gas-phase reaction Ca(dmap)2 → Ca(dmap) + dmap, dmap: 1-dimethylamino-2-propoxo by ωB97M(2)//PBE0-D3(BJ) (remark: not checked against measurements) → bond dissociation enthalpy at 298 K 455.6 kJ/mol